Computed values

When Cs2SnSe3 [C2/m] is calculated with DD-r2SCANH with spin-orbit coupling, the DD-r²SCANH direct–fundamental gap difference Eg,dir − Eg is 0.00 eV. When Ag2GeSeS2 [Cmc21] is calculated with DD-r2SCANH with spin-orbit coupling, the DD-r²SCANH direct–fundamental gap difference Eg,dir − Eg is 0.02 eV. When RbNa2P [#59] is calculated with DD-r2SCANH with spin-orbit coupling, the DD-r²SCANH direct–fundamental gap difference Eg,dir − Eg is 0.03 eV. When ZnGa2S4 [#111] is calculated with DD-r2SCANH with spin-orbit coupling, the DD-r²SCANH direct–fundamental gap difference Eg,dir − Eg is 0.00 eV. We ran DD-r2SCANH with spin-orbit coupling on Cs2WSe4 [Pnma] and found that its DD-r²SCANH direct–fundamental gap difference Eg,dir − Eg is 0.00 eV. When Cu2CrSe4 [#111] is calculated with DD-r2SCANH with spin-orbit coupling, the DD-r²SCANH direct–fundamental gap difference Eg,dir − Eg is 0.11 eV. When AlGeSe [#166] is calculated with DD-r2SCANH with spin-orbit coupling, the DD-r²SCANH direct–fundamental gap difference Eg,dir − Eg is 0.14 eV. We ran DD-r2SCANH with spin-orbit coupling on KLaSiO4 [Pnma] and found that its DD-r²SCANH direct–fundamental gap difference Eg,dir − Eg is 0.01 eV. We ran DD-r2SCANH with spin-orbit coupling on Rb2AgAsS4 [P-1] and found that its DD-r²SCANH direct–fundamental gap difference Eg,dir − Eg is 0.05 eV. When K2NaInP2 [#72] is calculated with DD-r2SCANH with spin-orbit coupling, the DD-r²SCANH direct–fundamental gap difference Eg,dir − Eg is 0.00 eV. When ordered Mg0.75Hg0.25Te [#215] is calculated with DD-r2SCANH with spin-orbit coupling, the DD-r²SCANH direct–fundamental gap difference Eg,dir − Eg is 0.00 eV. When BiMg2O2(PO4) [Cmcm] is calculated with DD-r2SCANH with spin-orbit coupling, the DD-r²SCANH direct–fundamental gap difference Eg,dir − Eg is 0.00 eV. When pre-perovskite PbTiO3 is calculated with DD-r2SCANH with spin-orbit coupling, the DD-r²SCANH direct–fundamental gap difference Eg,dir − Eg is 0.00 eV. We ran DD-r2SCANH with spin-orbit coupling on CaHf(BO3)2 [#148] and found that its DD-r²SCANH direct–fundamental gap difference Eg,dir − Eg is 0.00 eV. We ran DD-r2SCANH on cubic KAlO2 and found that its DD-r²SCANH direct–fundamental gap difference Eg,dir − Eg is 0.00 eV. When InGeS3 [#162] is calculated with DD-r2SCANH with spin-orbit coupling, the DD-r²SCANH direct–fundamental gap difference Eg,dir − Eg is 0.72 eV.